We ran r2SCAN-D4/SMD//B3LYP-D4 on aqueous Si-Si bond oxidation with H₂O₂ as the oxidant in the Si(GeH₃)(SiH₃)(OH)-SiH₃ cluster used to model SiGe (multistep oxidation in 1 M etchant with 3 extra explicit solvent waters) (remark: this method missed its lab check; the change with temperature is unreliable) and found that its log10 of the Eyring rate per bond in s⁻¹ (80 °C, 1 mol/L of etchant) is 2.0. When the aqueous cleavage of the Si-N bond of Si(NH2)3-NHSiF3 (a cluster model of silicon nitride) by F⁻ (3 further explicit waters, etchant at 1 mol/L, associative path) is calculated with r2SCAN-D4/SMD//B3LYP-D4 (remark: this method missed its lab check; the change with temperature is unreliable; ωB97M-V's Si-N barriers are far below those from measured etch rates), the log10 of the Eyring rate per bond in s⁻¹ (80 °C, 1 mol/L of etchant) is 0.8. When the aqueous cleavage of the Si-O bond of Si(CH=CH2)(OH)2-OSiH3 (a cluster model of a low-k film or a silane's monolayer) by OH⁻ (3 additional explicit water molecules, 1 M etchant, associative mechanism) is calculated with LC-ωPBE-D3(BJ)/SMD//B3LYP-D4 (remark: this method missed its lab check; the change with temperature is unreliable), the log10 of the Eyring rate per bond in s⁻¹ (80 °C, 1 mol/L of etchant) is 3.4. We ran r2SCAN-D4/SMD//B3LYP-D4 on HF-assisted hydrolysis of the Si–O bond in the SiO₂ cluster model Si(OSiH₃)(OH)₂-OSiH₃ in aqueous solution (3 additional explicit water molecules, 1 M etchant, associative mechanism) (remark: this method missed its lab check; the change with temperature is unreliable) and found that its log10 of the Eyring rate per bond in s⁻¹ (80 °C, 1 mol/L of etchant) is -1.2. We ran PBE0-D3(BJ)/SMD//B3LYP-D4 on the reaction of HBr with Ga(OH)₂(H₂O)–SbH₂ (model compound for GaSb) that cleaves the Ga–Sb linkage in aqueous solution (explicit solvation by 3 extra waters, 1 molar etchant in preassociated form, direct channel, not via an adduct) (remark: this method missed its lab check; the change with temperature is unreliable; a lower path may exist; the metal has fewer neighbors than in many solids, so may react far more easily than its film; the metal may hold too few waters; ωB97M-V's barriers on metals are below measured ones) and found that its log10 of the Eyring rate per bond in s⁻¹ (80 °C, 1 mol/L of preassociated etchant) is 1.3. When aqueous Si–N bond cleavage in Si(OH)₃-NH₂ (Si3N4 cluster model) by H2O with the assistance of HF (3 additional explicit water molecules, 1 M etchant, associative mechanism) is calculated with DLPNO-CCSD(T)/CBS//B3LYP-D4 plus ωB97M-V/SMD solvation (remark: this method missed its lab check; the change with temperature is unreliable; another path, with a much lower barrier, may be taken instead; ωB97M-V's Si-N barriers are far below those from measured etch rates), the log10 of the Eyring rate per bond in s⁻¹ (80 °C, 1 mol/L of etchant) is 8.1. When Ga-N bond breaking by H₂PO₄⁻(aq) in GaN modeled as a Ga(OH)₂(H₂O)-NHGa(OH)₂(H₂O) cluster (pathway with the entering group first bound to the metal, at 1 M etchant with 3 more explicit waters) is calculated with PBE0-D3(BJ)/SMD//B3LYP-D4 (remark: this method missed its lab check; the change with temperature is unreliable; the metal has fewer neighbors than in many solids, so may react far more easily than its film; the metal may hold too few waters; ωB97M-V's barriers on metals are below measured ones; forms with a further bridge, which can be much lower, were left out), the log10 of the Eyring rate per bond in s⁻¹ (80 °C, 1 mol/L of etchant) is 3.5 and the log10 of the Eyring rate per bond in s⁻¹ (160 °C, 1 mol/L of etchant) is 5.1. We ran r2SCAN-D4/SMD//B3LYP-D4 on the aqueous cleavage of the Ge-Ge bond of GeH2(GeH3)-GeH3 (a cluster model of germanium) by H2F3⁻ (3 further explicit waters, etchant at 1 mol/L, direct path with no adduct) (remark: this method missed its lab check; the change with temperature is unreliable; ωB97M-V's barriers for Ge and SiGe are far above those from measured etch rates) and found that its log10 of the Eyring rate per bond in s⁻¹ (80 °C, 1 mol/L of etchant) is -9.4. We ran PBE0-D3(BJ)/SMD//B3LYP-D4 on the aqueous-phase reaction of OH⁻ with Si(SiH₃)₃-SiH₃ (Si cluster model) that breaks the Si-Si bond (microsolvated by 3 additional H2O, c(etchant) = 1 mol/L, direct path without an adduct) (remark: this method missed its lab check; the change with temperature is unreliable) and found that its log10 of the Eyring rate per bond in s⁻¹ (80 °C, 1 mol/L of etchant) is 0.4. We ran ωB97M-V/C-PCM//B3LYP-D4 on the aqueous cleavage of the Si-Sb bond of SiH2(OH)-SbH2 (a cluster model of antimony-doped silicon) by OH⁻ (3 additional explicit water molecules, 1 M etchant, associative mechanism) (remark: this method missed its lab check; the change with temperature is unreliable) and found that its log10 of the Eyring rate per bond in s⁻¹ (80 °C, 1 mol/L of etchant) is 5.0. We ran LC-ωPBE-D3(BJ)/SMD//B3LYP-D4 on the aqueous oxidation of the Ge-Ge bond of Ge(GeH3)(OH)2-GeH3 (a cluster model of germanium) by peracetic acid with HF (stepwise oxidation by 1 molar preassociated etchant with 3 added explicit waters) (remark: this method missed its lab check; the change with temperature is unreliable; B3LYP-D4 and ωB97M-V disagree, so the saddle may be misplaced; ωB97M-V's barriers for Ge and SiGe are far above those from measured etch rates) and found that its log10 of the Eyring rate per bond in s⁻¹ (80 °C, 1 mol/L of preassociated etchant) is -6.1. When the aqueous cleavage of the Si-N bond of Si(NH2)3-NHSiH3 (a cluster model of silicon nitride) by HF with H3PO4 (3 further explicit waters, etchant at 1 mol/L, its parts already together, associative path) is calculated with r2SCAN-D4/SMD//B3LYP-D4 (remark: this method missed its lab check; the change with temperature is unreliable; probably overstates the barrier, as another protonated group would leave first; ωB97M-V's Si-N barriers are far below those from measured etch rates), the log10 of the Eyring rate per bond in s⁻¹ (80 °C, 1 mol/L of preassociated etchant) is -1.1 and the log10 of the Eyring rate per bond in s⁻¹ (160 °C, 1 mol/L of preassociated etchant) is 1.6. When the aqueous cleavage of the Si-H bond of Si(AsH2)(SiH3)(OH)-H (a cluster model of silicon with arsenic) by water (3 further explicit waters, in pure water, associative path) is calculated with r2SCAN-D4/SMD//B3LYP-D4 (remark: this method missed its lab check; the change with temperature is unreliable), the log10 of the Eyring rate per bond in s⁻¹ (80 °C, in pure water) is -0.8 and the log10 of the Eyring rate per bond in s⁻¹ (160 °C, in pure water) is -0.1. When the aqueous cleavage of the Si-O bond of Si(OSiH3)(OH)2-OSiH3 (a cluster model of SiO2) by NH2O⁻ (3 further explicit waters, etchant at 1 mol/L, associative path) is calculated with r2SCAN-D4/SMD//B3LYP-D4 (remark: this method missed its lab check; the change with temperature is unreliable), the log10 of the Eyring rate per bond in s⁻¹ (80 °C, 1 mol/L of etchant) is 3.6. We ran LC-ωPBE-D3(BJ)/SMD//B3LYP-D4 on the Ge-Ge bond-breaking attack of OH⁻(aq) on the GeH₂F-GeH₃ cluster model of germanium (3 additional explicit water molecules, 1 M etchant, associative mechanism) (remark: this method missed its lab check; the change with temperature is unreliable; ωB97M-V's barriers for Ge and SiGe are far above those from measured etch rates) and found that its log10 of the Eyring rate per bond in s⁻¹ (80 °C, 1 mol/L of etchant) is -1.8. We ran ωB97M-V/C-PCM//B3LYP-D4 on HF₂⁻-induced splitting of the Ge–N bond in the oxidized germanium nitride surface model Ge(OH)₃-NH₂ under aqueous conditions (3 additional explicit water molecules, 1 M etchant, associative mechanism) (remark: this method missed its lab check; the change with temperature is unreliable) and found that its log10 of the Eyring rate per bond in s⁻¹ (80 °C, 1 mol/L of etchant) is 5.9. We ran r2SCAN-D4/SMD//B3LYP-D4 on the aqueous cleavage of the Si-O bond of Si(OH)-O at a corner of the cage Si4O6, whose other corners bear H (a cluster model of SiO2) by acid hydrolysis with H3O⁺ (3 additional explicit water molecules, 1 M etchant, associative mechanism) (remark: this method missed its lab check; the change with temperature is unreliable; probably too high, as the hydronium must stay beside the bond) and found that its log10 of the Eyring rate per bond in s⁻¹ (80 °C, 1 mol/L of etchant) is 1.4 and its log10 of the Eyring rate per bond in s⁻¹ (160 °C, 1 mol/L of etchant) is 1.7. When the aqueous cleavage of the Si-C bond of SiF-CH2 at a corner of the cage Si4(CH2)6, whose other corners bear H (a cluster model of SiC) by HF2⁻ (3 additional explicit water molecules, 1 M etchant, associative mechanism) is calculated with r2SCAN-D4/SMD//B3LYP-D4 (remark: this method missed its lab check; the change with temperature is unreliable), the log10 of the Eyring rate per bond in s⁻¹ (80 °C, 1 mol/L of etchant) is -10.7. When Si-O bond breaking by OH⁻(aq) in SiO₂ modeled as a Si(OH)₃-OSiH₃ cluster (1 further explicit water, etchant at 1 mol/L, associative path) is calculated with PBE0-D3(BJ)/SMD//B3LYP-D4 (remark: this method missed its lab check; the change with temperature is unreliable; with so few waters the separated reactants lie too high, so the etchant seems too reactive), the log10 of the Eyring rate per bond in s⁻¹ (80 °C, 1 mol/L of etchant) is 4.7. We ran PBE0-D3(BJ)/SMD//B3LYP-D4 on F⁻-induced Si–O bond scission in the SiO₂ model cluster Si(OSiH₃)₃-OSiH₃ in water (3 additional explicit water molecules, 1 M etchant, associative mechanism) (remark: this method missed its lab check; the change with temperature is unreliable) and found that its log10 of the Eyring rate per bond in s⁻¹ (80 °C, 1 mol/L of etchant) is -1.7. When the aqueous cleavage of the Si-C bond of Si(OH)3-C≡CH (a cluster model of a low-k film, as made or after a plasma) by acid hydrolysis with H3O⁺ (3 additional explicit water molecules, 1 M etchant, associative mechanism) is calculated with PBE0-D3(BJ)/SMD//B3LYP-D4 (remark: this method missed its lab check; the change with temperature is unreliable; probably too high, as the hydronium must stay beside the bond), the log10 of the Eyring rate per bond in s⁻¹ (80 °C, 1 mol/L of etchant) is -10.1 and the log10 of the Eyring rate per bond in s⁻¹ (160 °C, 1 mol/L of etchant) is -7.8. When the aqueous cleavage of the Si-C bond of Si(CH2SiH3)2(OH)-CH2SiH3 (a cluster model of SiC or SiCO) by HF (3 further explicit waters, etchant at 1 mol/L, dissociative path) is calculated with r2SCAN-D4/SMD//B3LYP-D4 (remark: this method missed its lab check; the change with temperature is unreliable), the log10 of the Eyring rate per bond in s⁻¹ (80 °C, 1 mol/L of etchant) is -8.5. We ran PBE0-D3(BJ)/SMD//B3LYP-D4 on Si-H oxidation of Si(OH)₂F-H by HO₂⁻(aq) (multistep oxidation in 1 M etchant with 3 extra explicit solvent waters) (remark: this method missed its lab check; the change with temperature is unreliable) and found that its log10 of the Eyring rate per bond in s⁻¹ (80 °C, 1 mol/L of etchant) is 4.5. We ran PBE0-D3(BJ)/SMD//B3LYP-D4 on the aqueous cleavage of the Si-O bond of SiF3-OSi(OH)3 (a cluster model of SiO2) by HO2⁻ (keeping its O-O bond) (3 further explicit waters, etchant at 1 mol/L, associative path) (remark: this method missed its lab check; the change with temperature is unreliable) and found that its log10 of the Eyring rate per bond in s⁻¹ (80 °C, 1 mol/L of etchant) is 3.7.